Simulation summary

Within LDA, the In_Al defect in Al1 F5 H2 K2 O1 (Cmcm) (substituted fraction x = 1/4) (remark: doubtful: it includes the strain energy of another functional's geometry) is found to have an energy of substitution of 5.09 eV. A (100) film of CrCo5 (about 7 Å thick ({110} on the underlying cubic axes), with Mn for the outermost Co) was studied in PBEsol (remark: doubtful), where its WF equals 3.97 eV. The (100) face of Al3 Mn1 (P4_2/mnm) (6.2 Å slab) was studied in r2SCAN, where its average nearest-neighbor distance equals 2.448 Å, its film thickness t from the outermost nuclear positions equals 5.402 Å and its shortest interatomic distance equals 2.366 Å. The (100) surface of Sc4RuCo (I422) (6.3 Å film) was studied in PBEsol, where its WF equals 2.79 eV. Within PBEsol, the (11-20) face of Mg2 Pb3 S4 Se1 (R-3m) (6.0 Å slab) is found to have a calculated E_gap of 0.17 eV. The (11-20) face of Mg1 Pb3 S4 (R-3m) (6.1 Å slab) was studied in HISS, where its CBM depth below vacuum equals 4.17 eV. Within PBEsol, a (001)-oriented film of In2 Zr1 (thickness ≈ 14 Å, Sn substituted for the outermost In) is found to have an average nearest-neighbor distance of 3.019 Å, a thickness d from the bottommost to the topmost atom of 11.90 Å and a nearest-neighbour separation between a substitutional atom and the host film of 3.128 Å. Within r²SCAN+D3(BJ)-ATM, the neutral Cs_i defect in Al1 Cs1 F6 Hg1 (P312) (27 atoms/cell) is found to have a total spin moment ms of the cell of 1 μB and a maximum local spin moment of 0.329 μB. Within PBEsol, the (10-11) surface of Li2NbF6 (P-31m) (12.5 Å film) is found to have a density of states N(E) averaged over approximately EF ± 0.2 eV of 1.348 states/eV per atom. The Al_In defect in In1 N1 Ti2 (R-3m) (substituted fraction x = 1/7) was studied in LDA, where its density of states N(E) averaged over approximately EF ± 0.4 eV equals 0.557 states/eV per atom. Within PBEsol, the Ba_K defect in perovskite KZnF3 (substituted fraction x = 1/8) (remark: doubtful) is found to have a total spin moment ms of the cell of 0.263 μB and a maximum local spin moment of 0.013 μB. Within vdW-DF3-opt2, the (010) surface of Zr2ZnSi (Amm2) (9.5 Å film) is found to have a WF of 4.02 eV. The neutral Nb_Ta defect in ordered Ta0.5Nb0.5Al (P4/mmm) (32 atoms/cell) was studied in r2SCAN, where its density of states N(E) averaged over approximately EF ± 0.4 eV equals 0.459 states/eV per atom. Within LDA, Al3 Cu1 Ru2 (Pmma) is found to have a density of states N(E) averaged over approximately EF ± 0.4 eV of 0.541 states/eV per atom. Within r²SCAN+D3(BJ), Ge1 O8 S2 (C2/m) (remark: doubtful) is found to have a unit cell dimension b of 6.845 Å. The (001) face of Nb2 Ta5 (I4/mmm) (11.5 Å slab) was studied in r2SCAN, where its surface formation energy equals 2.42 J/m². The neutral Cu_Ru defect in Al4 Cu1 Ru1 (P4/mmm) (24-atom supercell, elemental reference states) was studied in optB86b-vdW (remark: doubtful: it includes the strain energy of another functional's geometry), where its energy of formation equals 0.18 eV. Within r2SCAN, the (11-20) face of I1 P1 Sr1 Zr1 (R3m) (4.0 Å slab) is found to have an ionization energy of 2.61 eV. Within HSE06, the (010) face of As1 Cs1 H2 (Cm) (11.9 Å slab) is found to have a surface formation energy of 0.12 J/m². Within AM05, Pb substituting for In in In2V2O7 (C2/m) (25% Pb) is found to have a total spin moment ms of the cell of 2.999 μB and a maximum local spin moment of 0.812 μB. The Sn_In defect (site 2 of 2) in Al1 Ga2 In3 Sb6 (P-4m2) (substituted fraction x = 1/6) was studied in BEEF-vdW, where its calculated energy gap between occupied and unoccupied states equals 0.000 eV. Within LDA, the Bi_Zr defect in Hf3 S7 Te1 Zr1 (P3m1) (substituted fraction x = 1/4) is found to have a density of states N(E) averaged over approximately EF ± 0.4 eV of 0.130 states/eV per atom. Al6 Eu2 Mg1 Zn1 (C222) was studied in PBEsol, where its density of states N(E) averaged over approximately EF ± 0.4 eV equals 1.403 states/eV per atom, its spin polarisation in the vicinity of the Fermi level equals 80.30 %, its G_Hill equals 40.20 GPa, its isotropic Young's modulus in the Voigt–Reuss–Hill (VRH) scheme equals 98.59 GPa, its maximum phonon frequency at Γ (simulation cell) equals 400.8 cm^-1 and its maximum local spin moment equals 6.792 μB. Within HSE06, the Rh_Co defect in Co1 V3 (Pm-3n) (substituted fraction x = 1/8) is found to have a density of states N(E) averaged over approximately EF ± 0.4 eV of 0.551 states/eV per atom. The Pd_Ni defect in Ni2 Sc5 Sn1 (Fmmm) (substituted fraction x = 1/8) was studied in MS1, where its density of states N(E) averaged over approximately EF ± 0.4 eV equals 1.073 states/eV per atom. Within PBEsol+SOC, Be substituting for O in 2H-BaNiO3 (P63/mmc) (1 in 18) is found to have a total spin moment ms of the cell of 1.995 μB, a maximum local spin moment of 0.362 μB and a maximum absolute local orbital moment of 0.023 μB. Within r2SCAN, the (110) face of Sc1 Zn2 Zr1 (Fm-3m) (7.0 Å slab) is found to have an average nearest-neighbor distance of 2.838 Å, a film thickness t from the outermost nuclear positions of 4.942 Å and a shortest interatomic distance of 2.817 Å. Within PBEsol+D3, a sheet of GaSF (Pnnm) (2 layers) is found to have a CBM depth below vacuum of 5.00 eV. The neutral H_i defect in C4 Nb1 Zr3 (Cmmm) (32-atom supercell, elemental reference states) was studied in PET-OMAD-S (machine-learned potential), where its energy of formation equals 0.72 eV. Within r2SCAN, the (101) face of In4 Rh1 Sc5 (P4/mmm) (12.5 Å slab) (remark: doubtful) is found to have a density of states N(E) averaged over approximately EF ± 0.2 eV of 0.601 states/eV per atom, a spin polarisation in the vicinity of the Fermi level of 3.41 % and a maximum local spin moment of 0.573 μB. Bi1 Nb1 Zr3 (C2/m) was studied in HSEsol, where its calculated E_gap equals 0.00 eV. Within r²SCAN+rVV10+SOC, the I_Te defect (site 1 of 2) in In3 Sc2 Te6 Y1 (C2/m) (substituted fraction x = 1/18) (remark: doubtful: it includes the strain energy of another functional's geometry) is found to have an energy of substitution of 0.35 eV.